compound	symmetry	case	functional	remark	result
NCO⁻ formation from Sc(NCO)3 by gas-phase DEA with loss of neutral Sc(NCO)2	-	-	r2SCAN-D4//ωB97X-D3(BJ)	not checked against measurements	thermochemical threshold E_th(0 K) 1.85 eV
bare (100) face of Si0.5Ge0.5 reconstructed into a p(2×2) pattern of tilted dimers	-	recoil ejection of Si from the surface, Si bonded to 3 Ge atoms of the slab and 0.88 Å lower than the highest atom, initial velocity along the outward normal, 1.22 nm² supercell, T = 0 K	r²SCAN	Bader's method divides the host's own bonds unreliably	Bader charge on the kicked Si atom before the kick 0.23 e; pre-recoil average Bader net charge of the germanium atoms bonded to it -0.16 e
substitutional In on the Bi site in freestanding BiOCl monolayer	-	-	r2SCAN+rVV10 + SOC	such values missed their lab check	transition level ε(2+/0) measured from the VBM -0.25 eV; transition level ε(2+/0) measured down from the CBM 3.09 eV; (+2/0) charge transition level relative to the vacuum level -7.98 eV; transition level ε(0/2-) measured from the VBM 2.94 eV; transition level ε(0/2-) measured down from the CBM -0.09 eV; (0/-2) charge transition level relative to the vacuum level -4.80 eV
α-cristobalite SiO2(101) with 4.9 F per nm²	-	etch step (*O)SiF3 + CH3F(g) → *OCH3 + SiF4(g) (CH3F breaking the last Si-O back bond; once the site has reacted with 2 HF), 1.63 nm² cell	r2SCAN+rVV10	-	Bader charge of the reacting Si atom in the activated complex 3.40 e; Bader charge of the reacting O atom in the activated complex -1.54 e; Bader charge of the reacting C atom in the activated complex 0.14 e; Bader charge of the reacting F atom in the activated complex -0.79 e
Cl-covered Mo(110) (0.9 Cl atoms per nm² on the terrace)	-	etch step *MoCl3 + *Cl → MoCl4(g) (the Mo is an adatom, and takes Cl from the terrace), periodic surface cell, 1.12 nm² in area	rev-vdW-DF2//r2SCAN+rVV10	not checked against measurements; the open-shell product is less sure	energy to desorb the gaseous product from its lowest-energy adsorbed form found 5.73 eV
a-InGaZnO (In:Ga:Zn = 1:3:2)	-	Zn atom (neighbours O at 1.95, 1.97, 1.99 and 2.10 Å; nearest metal Zn at 3.11 Å; 4.13 Å from the defect) at interstitial H (charge 0; as H on metal; nearest metals Zn at 1.8 Å, Ga at 2.4 Å, Ga at 2.6 Å, Ga at 3.1 Å and Ga at 3.3 Å)	HSE06 on r2SCAN geometries	a learned potential made the glass; this form is never the stable one in HSE06	s-channel spin population in the atom's projector augmented-wave sphere 0.000 electrons; p-orbital spin population in the atom's PAW sphere 0.001 electrons; on-site d spin population (PAW sphere) 0.003 electrons
two-atom system of uncharged Cu and I in free space	-	collision: head-on, energy: CM frame, electronic state: lowest found	scalar-relativistic CCSD(T)	not checked against measurements	distance of closest approach at 1000 eV 0.636 angstrom
two-atom system of uncharged Mn and Sr in free space	-	collision: head-on, energy: CM frame, electronic state: lowest found	scalar-relativistic MP2	not checked against measurements	distance of closest approach at 1 eV 2.874 angstrom; distance of closest approach at 10 eV 1.520 angstrom; distance of closest approach at 100 eV 1.022 angstrom; distance of closest approach at 300 eV 0.803 angstrom; distance of closest approach at 1000 eV 0.578 angstrom; distance of closest approach at 3000 eV 0.3995 angstrom
C on N's site in a stack of monoclinic ZrO2(010) between TiN(001) electrodes with 5.5 more O per nm²	-	in the electrode's outer plane at interface 1, at a site bonded to 5 Ti, 9.2×10¹³ per cm²	GGA-PBEsol	one site in one model	net atomic charge of C from Bader analysis -1.60 e
Ru(0001)-(1×1)-H with H in all fcc hollows	-	C atom (in C4HF6; bonded to H and 2 C, and to Ru of the surface) of reacted hexafluorobutadiene (turned into C4HF6 (with H from the slab, on Ru)), θ = 0.99 nm⁻²	PBEsol ΔSCF on r2SCAN+rVV10 geometries	its lab check passed, but had no case like this; other products may be lower	C 1s XPS peak position on a Fermi-referenced binding-energy scale calibrated with one measured line 284.27 eV
θ-Al2O3	C2/m	interstitial H next to interstitial H, in its lowest form at each charge	DD-r2SCAN	the pair may not be bound; not checked against measurements	charge-state -2 relaxation volume, Fermi level pinned to the valence band edge 10.5 Å³; relaxation volume (charge state -2, electron reservoir at the CBM) -4.0 Å³; dΔE_f/dε for (001) in-plane biaxial strain (positive in tension), q = -2, ε_F = 0 at the VBM -104 meV/%; strain coefficient of the formation energy for uniaxial stress along [100], tension positive, charge state q = -2, E_F = VBM -72 meV/%
N atom elimination from N2O upon gas-phase electron capture to leave the NO⁻ anion	-	parent molecule: nitrous oxide	CCSD(T)//ωB97X-D3(BJ)	not checked against measurements	thermochemical threshold E_th(0 K) 4.78 eV